Calculated properties

## wurtzite GaN (P63mc), N on Ga's site, charge -1, spin 1/2, about Cs symmetry, nucleus: Ga with 4 N at 1.93 to 2.14 Å, 3.08 Å from the atom with the most spin, mean of 2 alike
r2SCAN on HSE06 geometries results
remark: the isotropic part lacks core polarization; in a test radical the isotropic part was over 25% off the all-electron value
⁶⁹Ga isotropic hyperfine coupling: 14.2 MHz
b(⁶⁹Ga) (axial hf term, A∥ = a + 2b): 1.61 MHz